r²SCAN predicts that a substitutional Pt impurity at the Ni site in nickel monosilicide (Pnma, #62) (Δμi ≤ 0 and vacancy E_f ≥ 0 as the only bounds on the rich limits, no limits from other compounds) (remark: not checked against measurements) has a heat of solution of bulk platinum at the Ni-rich limit of -0.30 eV and a heat of solution of bulk platinum at the Si-rich limit of -1.25 eV.

HSE06 ΔSCF on r2SCAN+rVV10 geometries predicts that a C atom (bonded to O and 2 C; one of 6 alike) of gaseous tris(acetylacetonato)gallium (Ga(acac)3) (isolated molecule) (remark: its lab check passed, but lacked some of these elements) has an EB(C 1s) (E_vac = 0, calibrated to one experimental line) of 292.34 eV and a shift in C 1s core ionisation energy relative to carbon attached to 4 H in CH₄ gas of 1.50 eV.

r2SCAN+rVV10 gives the etch step *NH2 + *NH → *N + NH3(g) (NH3 forming from NH2 and a neighbouring NH; once the site has reacted with 3 HF) on clean GaN(101̄0) surface (0.99 nm² supercell) (remark: not checked against measurements; the initial surface may have a lower form) a reaction barrier of 3.15 eV and an activation energy of the reverse reaction starting from the adsorbed products of 0.66 eV.

ωB97X-D3(BJ) predicts that the transition state of the gas-phase reaction Si(CH3)3(NHSi(CH3)3) + SiH3OH → Si(CH3)3(OSiH3) + Si(CH3)3(NH2) (singlet path; second reactant: a molecular model of a lone silanol, in its smallest model; surface modeled: silica) has an absolute frequency of the imaginary mode of 205 cm-1 and an overall charge on the first reactant's atoms by Hirshfeld (stockholder) partitioning of 0.34 e.

r²SCAN predicts that the (1̄13)-oriented twin boundary within monoclinic HfO₂ (remark: not checked against measurements; may depend on the cell's size) has an interfacial energy of the grain boundary of 1.351 J/m^2 and a BFV (boundary free volume per unit area) of 0.13 Å.

DD-PBE0 on HSE06 geometries predicts that a pair made of a H interstitial defect and Au at a substitutional site in diamond cubic silicon (Fd3̄m, #227) (charge -1, spin 1/2, about C1 symmetry, nucleus: Si with 3 Si at 2.31 to 2.36 Å, 1 Au at 2.43 Å and 1 H at 2.55 Å, 3.91 Å from the atom with the most spin) has a spin-up minus spin-down electron count in the atom's Voronoi cell of 0.145 electrons.

r²SCAN predicts that a B interstitial defect in B-niobium(V) oxide has a shortest B–O bond length, q = +3 of 1.36 Å and a shortest B–O bond length, q = +2 of 1.36 Å.

a collision-limit estimate on r2SCAN-D4//PBE0-D3(BJ) predicts that the gas-phase reaction [GeH2]2 → 2 GeH2 (remark: not checked against measurements) has a log10(k∞,max/s⁻¹) at 200 °C of -6.5, a log10(k∞,max/s⁻¹) at 300 °C of -2.4 and a log10(k∞,max/s⁻¹) at 400 °C of 0.4.

optB88-vdW//rev-vdW-DF2 predicts that surface decomposition of CH₃C(O)CHC(C)O* to CH₃C(O)CHCC* + O* on the Si termination of CoSi₂(111) (remark: not checked against measurements; the surface itself rearranges) has a surface reaction energy ΔE, each adsorbate in its own cell of 0.24 eV.

CCSD(T)//ωB97X-D3(BJ) gives the gas-phase ion-pair dissociation e⁻ + TiBr₄ → TiBr₃⁺ + Br⁻ + e⁻ (remark: not checked against measurements; some of this molecule's thresholds have a large triples correction) a thermochemical threshold at 0 K of 8.59 eV.

RPBE gives the asymmetric 45.0° grain boundary (4 -4 1)/(-1 -14 10) (Σ99) in L12 Al3Sc (remark: not checked against measurements) a specific grain boundary energy of 1.03 J/m^2.

PBE0-D3(BJ)//ωB97X-D3(BJ) predicts that gaseous MnI(CO)4 (name: tetracarbonyliodomanganese) (remark: not checked against measurements; a ground state's spin is unsure) has an AIE of 7.99 eV.

RPBE//rev-vdW-DF2 gives the reaction NbCp2* → Nb(Cp)* + (Cp)* on Si-terminated NbSi2(10-12) (remark: this method puts whole depositions too far uphill) a surface reaction energy ΔE, each adsorbate in its own cell of -1.47 eV.

rev-vdW-DF2//r2SCAN+rVV10 gives the reaction HfCp(OMe)3 → C8H13HfO3* + H* (by C-H scission; HfCp(OMe)3 = (cyclopentadienyl)trimethoxohafnium) on bare Mo(110) (1.12 nm² cell) (remark: not checked against measurements) a ΔE_rxn (separated reactants → adsorbed products) of -3.25 eV.

ωB97X-D3(BJ) gives the exchange reaction Ga(CH₃)₃(g) + AlI₃(g) → Ga(CH₃)₂I(g) + Al(CH₃)I₂(g) an entropy of reaction at 298 K and 1 bar of 24.6 J/(mol K) and a zero-point vibrational energy contribution to the heat of reaction of 1.3 kJ/mol.

r2SCAN+rVV10 predicts that antipolar orthorhombic (Pbca) HfO2 with Si on 6.25% of the cation sites (clamped to the polar phase's (001) plane at +2% biaxial strain, in its own lowest orientation, one quasi-random Hf30Si2O64 cell) has a Bader charge of Si (average) of 3.26 e, a Bader charge of Hf (average) of 2.73 e and a Bader charge of O (average) of -1.38 e.